Q: What does LDA give for trigonal AlIn$_{2}$Sb$_{3}$ [P3m1, No. 156] (uniaxial [11-20] strain of +1%)?
A: The mean transverse strain is -0.279 %.

Q: What does GGA-PBE give for hexagonal RuNbB [P-62m, No. 189] (uniaxial [11-20] strain of +3%)?
A: The mean transverse strain is -0.929 %.

Q: What does r²SCAN give for rhombohedral BiSnSbSe$_{4}$ [R3m, No. 160] (uniaxial [0001] strain of +1%)?
A: The mean transverse strain is -0.306 %.

Q: What does GGA-PBEsol give for chalcopyrite-type SnZnSb$_{2}$ (uniaxial [001] strain of +0.8%)?
A: The mean transverse strain is -0.270 %.

Task: estimate the LDA result for trigonal In$_{6}$N$_{2}$As$_{3}$Sb [P3m1, No. 156] (uniaxial [11-20] strain of -1%).
Answer: mean transverse strain 0.327 %

Task: estimate the GGA-PBE result for δ-WN [P-6m2] (-1.5% uniaxial strain along [11-20]).
Answer: mean transverse strain 0.379 %

Task: estimate the GGA-PBEsol result for KCuVN2 [P-4m2] (-1% uniaxial strain along [110]).
Answer: mean transverse strain 0.115 %

Task: estimate the GGA-PBEsol result for MnZnO2 [P3m1] (-0.8% uniaxial strain along [1-100]) (remark: not the ground state).
Answer: mean transverse strain 0.317 %

Task: estimate the GGA-PBE result for trigonal V$_{3}$Nb$_{2}$ZrN$_{6}$ [P3m1, No. 156] (uniaxial [0001] strain of +2%).
Answer: mean transverse strain -0.412 %

Task: estimate the PBE+D3(BJ) result for hexagonal GaInS$_{2}$ [P-6m2, No. 187] (uniaxial [0001] strain of -3.6%).
Answer: mean transverse strain 0.488 %

Task: estimate the r2SCAN+D3(BJ) result for trigonal ZnCd$_{2}$Cl$_{6}$ [P-3m1, No. 164] (uniaxial [11-20] strain of +4.5%).
Answer: mean transverse strain -1.496 %

Task: estimate the GGA-PBEsol result for trigonal AlGaN$_{2}$ [P3m1, No. 156] (uniaxial [0001] strain of -1%).
Answer: mean transverse strain 0.208 %

Task: estimate the GGA-PBE result for tetragonal ZrCs$_{2}$F$_{4}$Br$_{2}$ [P4/mmm, No. 123] (uniaxial [001] strain of +2%).
Answer: mean transverse strain -0.044 %

Q: What does GGA-PBEsol give for rhombohedral BiFeO3 [R3c] (-1% uniaxial strain along [0001])?
A: The mean transverse strain is 0.182 %.

Task: estimate the GGA-PBEsol result for rhombohedral SnCo$_{3}$PtS$_{2}$ [R-3m, No. 166] (uniaxial [0001] strain of +1.6%).
Answer: mean transverse strain -0.480 %

Task: estimate the GGA-PBEsol result for hexagonal Ga$_{2}$Zn$_{4}$O$_{7}$ [P6$_{3}$/mmc, No. 194] (uniaxial [11-20] strain of +1.5%).
Answer: mean transverse strain -0.569 %

Q: What does GGA-PBEsol give for TiGaAl [I41md] (+1% uniaxial strain along [001])?
A: The mean transverse strain is -0.210 %.

Task: estimate the GGA-PBEsol result for trigonal WTiCN [P3m1, No. 156] (uniaxial [0001] strain of -3%).
Answer: mean transverse strain 0.440 %

Q: What does GGA-PBE give for rhombohedral NaNCO [R3m, No. 160] (uniaxial [0001] strain of +0.8%)?
A: The mean transverse strain is -0.251 %.

Q: What does GGA-PBEsol give for hexagonal Al$_{3}$ScC$_{3}$ [P6$_{3}$/mmc, No. 194] (uniaxial [0001] strain of +1%)?
A: The mean transverse strain is -0.143 %.

Task: estimate the GGA-PBE result for tetragonal ZrHfO$_{4}$ [P-4m2, No. 115] (uniaxial [001] strain of +3%).
Answer: mean transverse strain -0.267 %

Q: What does GGA-PBEsol give for matlockite-type BaFBr [P4/nmm, No. 129] (uniaxial [110] strain of -1.2%)?
A: The mean transverse strain is 0.390 %.

Q: What does GGA-PBE give for trigonal TaBiCs$_{4}$F$_{12}$ [P-3m1, No. 164] (uniaxial [1-100] strain of -2%)?
A: The mean transverse strain is 0.675 %.

Task: estimate the LDA result for ZrTi4Nb3N8 [R3m] (+3% uniaxial strain along [0001]).
Answer: mean transverse strain -0.948 %